DFT results

W₂MoSi₆ (space group C222, #21), neutral vacancy on the Mo sublattice (V_Mo), 36-atom cell, from the pure elements by PBEsol => formation energy 2.82 eV
Bi3Te2Se (space group P3m1), Cl substituting for Se (site 1 of 2), 1 in 6 by PBE+D3(BJ) => lattice constant a 4.396 Å, lattice constant c 23.12 Å, mean distance from the doped site to its 3 nearest neighbours 2.991 Å, change in volume per atom 1.002 %
BaSiN₂ (001) (space group Cmce, #64), 3.8 Å film by PBE => surface energy 1.08 J/m2
MnP-type PdGe (space group Pnma), (010) surface, 7.0 Å film by optB86b-vdW => density of states within about 0.4 eV of the Fermi level 0.425 states/eV per atom
Co2Cu2Al (space group Imm2) by r2SCAN => net magnetic moment 0.61 μB/atom
In₅GaAs₆ (010) (space group Cm, #8), 6.5 Å film by PBE => surface energy 0.50 J/m2
HfSnO4 (space group Cmmm), Bi substituting for Sn, under +1.6% of biaxial strain in the (100) plane ({110} on the underlying tetragonal axes), 1 in 4 by PBE => lattice constant a 6.915 Å, lattice constant b 7.008 Å, lattice constant c 3.274 Å, mean distance from the doped site to its 6 nearest neighbours 2.237 Å, change in volume per atom 1.559 %
monoclinic Ga₂O₃ (100), 12.1 Å film by PBE0@PBE => ionization energy 8.79 eV
ordered Hf₀.₅Zr₀.₅O₂ (space group I4₁/a, #88) by PET-OMat-S (machine-learned potential) => volume 11.4 Å³/atom
ordered Cs₀.₅Rb₀.₅F (space group P4/mmm, #123) by PBEsol => volume 24.4 Å³/atom
GeSb₂Se₂Te₂ (space group R3m, #160) by r2SCAN+rVV10 => theoretical band gap 0.38 eV
CdSiMoO₆ (space group P312, #149), neutral vacancy on the O sublattice (V_O), 27-atom cell, from the pure elements by PBEsol => formation energy 3.79 eV
PbBr₂, free-standing 2D crystal by PBE => electron affinity 4.28 eV
beta-Mn-type Mo₃Al₂C, N-for-C substitution (N_C), 1 in 4 by PBEsol => lattice constant a 6.816 Å, mean distance from the doped site to its 6 nearest neighbours 2.128 Å, change in volume per atom -0.377 %
PdPb₄ (space group Ccce, #68) by SevenNet-0 (machine-learned potential) => highest zone-centre vibration of the computed cell 114.9 cm⁻¹
Ti₂AuCu (space group P4mm, #99), Zr-for-Ti substitution (Zr_Ti) (next to 2 Au, 4 Cu and 8 Ti), 12.5% Zr by PBEsol => density of states within about 0.4 eV of the Fermi level 0.593 states/eV per atom
CoAl (space group R-3m), (10-10) surface, 3.9 Å film by PBE => net magnetic moment 0.44 μB/atom
ordered Ge₁.₅Sn₀.₅SiN₄ (space group Pm, #6) by PW91 (remark: doubtful) => hole mass (harmonic mean over directions) 1.775 m_e
Bi2InSbTe6 (space group Pm), sheet, 1 layer by r2SCAN+D3(BJ) => formation energy -0.19 eV/atom
ordered CdSe₀.₅S₀.₂₅Te₀.₂₅ (space group Pmm2, #25) by PBE => formation energy -0.57 eV/atom
half-Heusler MgCuSb, Hg-for-Cu substitution (Hg_Cu), 1 in 8 by LAK => density of states within about 0.4 eV of the Fermi level 0.141 states/eV per atom
In2PAs (space group Pm), neutral In-on-P antisite (site 3 of 3), 24-atom cell, from the pure elements by PBE+D3(BJ) (remark: doubtful: it includes the strain energy of another functional's geometry) => formation energy 2.21 eV
HfMo (010) (space group Cmmm, #65), 12.3 Å film by rev-vdW-DF2 => work function 4.19 eV
hexagonal La₂O₃ (0001) (space group P-3m1, #164), 6.2 Å film by TPSS => electron affinity 1.53 eV; vs expt.: La2O3 (P-3m1): electron affinity 1.9 eV
WGeSi (110) (space group P4/mmm, #123), 9.2 Å film by PBE => work function 4.41 eV
NbW2ReS8 (space group Pmm2, no. 25), neutral rhenium-on-sulfur antisite (site 3 of 4), 24-site supercell, all Δμ = 0 relative to the elemental phases by LDA (remark: doubtful: it includes the strain energy of another functional's geometry) => formation energy 6.05 eV
Sn₂CdSeTe₂ (space group P3m1, #156), Cl-for-Se substitution (Cl_Se), 1 in 4 by PBEsol => density of states within about 0.4 eV of the Fermi level 0.223 states/eV per atom
ordered Ge₀.₂₅Si₀.₇₅O₂ (space group Cmmm, #65), neutral vacancy on the O sublattice (V_O) (site 1 of 3), 24-atom cell, from the pure elements by LDA (remark: doubtful: it includes the strain energy of another functional's geometry) => formation energy 5.41 eV
ordered AlP₀.₅As₀.₅ (11-20) (space group P3m1, #156), 7.9 Å film by PBEsol => electron affinity 3.92 eV
β-LiPb (space group Pm-3m), (110) surface, 9.9 Å film by MACE-MPA-0 (machine-learned potential) => surface energy 0.40 J/m2
CaH4CdO4 (space group P2/m) by PBE+D3(BJ) => mean electron effective mass 0.40 m_e
SnC (space group I-4m2, #119), neutral vacancy on the C sublattice (V_C), under -1.5% of biaxial strain in the (001) plane, 32-atom cell by PBEsol => mean outward shift of the defect site's first shell of neighbours -0.093 Å, largest shift of a host atom 0.241 Å